Calculated properties

compound, space group, system, functional, remark, effective formation energy at low temperature (stoichiometric crystal) [eV]
orthorhombic Al6Re, No. 63, "rhenium antisite on the aluminum site, Al site, Wyckoff 8e", PBEsol + dilute-defect thermodynamics, not checked against measurements, 2.21
Al2Y, Fd-3m, Al vacancy, PBEsol + dilute-defect thermodynamics, not checked against measurements, 1.72